The (010) surface of In2Ga2P3As (Cm) (8.1 Å film) was studied in PET-OMat-S (machine-learned potential), where its E_surf equals 0.5 J m-2.
Within r2SCAN+SOC, the neutral Laᵢ defect in Ru₂LaGeP (No. 107) (25-atom cell, from the pure elements) is found to have a formation energy of 6.3 eV.
Within r2SCAN+SOC, the neutral Vac_Au defect (next to 10 Au and 2 Ti) in Au₈Ti (No. 139) (27-atom cell, Au-rich) (remark: doubtful: it includes the strain energy of another functional's geometry) is found to have a formation energy of 0.7 eV.
The (100) surface plane of PdKH (No. 63) (8.2 Å film) was studied in MACE-MPA-0 (machine-learned potential), where its E_surf equals 0.3 J m-2.
Within r²SCAN, a (100) film of Cu5Zn2Al (about 7 Å thick ({110} on the underlying tetragonal axes), with Sn for the outermost Al) is found to have an electron work function of 4.5 eV.
ScNbO4 (I41/a) was studied in GGA-PBEsol, where its atomic volume equals 11 Å3/atom.
Within r²SCAN, KLiPdCl6 (P312) is found to have an atomic volume of 27 Å3/atom.
The Fe_Ir defect in Zn₅Ag₂Ir (No. 12) (1 in 4) was studied in HSE, where its energy of substitution equals 1.1 eV.
The (112̄0) surface plane of Al₃AgNi₂ (No. 156) (8.3 Å film) was studied in EAM (force field), where its E_surf equals 1.2 J m-2.
The (100) surface plane of Co₂ScBSi (No. 107) (7.2 Å film) was studied in vdW-DF2, where its electron work function equals 4.1 eV.
The Sc_Y defect (14-fold site) in IrY₄Mg₃ (No. 123) (1 in 16) was studied in HSE, where its energy of substitution equals 0.2 eV.
The (001) surface of V4SbSe8 (F-43m) (15.3 Å film) was studied in HSE, where its theoretical E_gap equals 0.0 eV.
CaPdZnGa (R3m) was studied in HSE, where its theoretical E_gap equals 0.0 eV.
Within HSE, the (010) surface plane of MnCa₅P₄ (No. 8) (6.1 Å film) (remark: not the ground state) is found to have an electron affinity of 3.0 eV.
The neutral Co_Ga defect in GaCo₃Mn₂ (No. 164) (36-atom cell, from the pure elements) was studied in r²SCAN, where its formation energy equals 0.3 eV.
The Mn_Fe defect in beta-FeB₄O₇ (1 in 4) was studied in GGA-PBEsol, where its energy of substitution equals -1.2 eV.
The (010) surface plane of MnCa₂O₄ (No. 55) (9.2 Å film) was studied in PBEsol+DMFT, where its highest long-lived on-site d-electron moment in the paramagnetic (PM) phase equals 3.008 μB and its largest instantaneous d-shell magnetic moment equals 3.201 μB.
Within HISS, the (101) surface plane of AlTi₅Sb₂ (No. 140) (6.9 Å film) is found to have an electron work function of 3.8 eV.
The (010) surface plane of ZnMg₂O₃ (No. 65) (19.1 Å film) was studied in GGA-PBEsol, where its electron affinity equals 2.9 eV.
TaMo3 (C2/m) was studied in HSE, where its theoretical E_gap equals 0.0 eV.
Within HSE, the (112̄0) surface plane of Mo₆Ta₂Ti (No. 162) (7.7 Å film) (remark: doubtful: it includes the strain energy of another functional's geometry) is found to have an E_surf of 3.2 J m-2.
The (100) surface of Cd5S3Se2 (Imm2) (8.4 Å film) was studied in HSE, where its electron affinity equals 4.0 eV.
Within GGA-PBEsol, the (001) surface of Ti3Nb2C4 (C2/m) (13.1 Å film) is found to have a D(E) averaged from about 0.2 eV below to about 0.2 eV above EF of 0.531 states/eV per atom.
Within r²SCAN, the (110) surface plane of Zn₄AuPt₃ (No. 123) (6.0 Å film) (remark: doubtful) is found to have a D(E) averaged from about 0.2 eV below to about 0.2 eV above EF of 0.358 states/eV per atom.
Within r2SCAN+D4, Al₂GaIn₂As₅ (No. 44) is found to have a CBM effective mass of 0.08 mₑ.
Within r2SCAN+D3(BJ)-ATM, the (100) surface plane of alpha-Na₃SbS₄ (10.6 Å film) is found to have an electron affinity of 3.9 eV.
Within PET-OMat-S (machine-learned potential), Cu₄Ta₅Ge₄ (No. 87) is found to have an E_form of -0.2 eV/atom.
The (001) surface plane of K₂TeBr₄I₂ (No. 12) (6.4 Å film) was studied in GGA-PBEsol, where its E_surf equals 0.1 J m-2.
The neutral Vac_O defect (next to 1 Mn and 2 Ti) in MnTiO₄ (No. 14) (36-atom cell) was studied in r2SCAN+rVV10 (remark: doubtful: the moment doesn't fit the electron count, so bands are partly filled on this k-mesh), where its net μ_spin per cell equals 0.667 μB and its maximum local spin moment equals 3.179 μB.
Within PET-OMat-S (machine-learned potential), the (101̄0) surface plane of ZrYP₂ (No. 166) (11.0 Å film) is found to have an E_surf of 1.7 J m-2.
The (112̄0) surface plane of CdKSbCl₆ (No. 149) (10.3 Å film) was studied in r²SCAN, where its electron affinity equals 3.6 eV.
Within r²SCAN, a neutral Sc-on-Li antisite in LiScTi2O6 (R3) (40-atom cell) is found to have a net μ_spin per cell of 2 μB and a maximum local spin moment of 0.271 μB.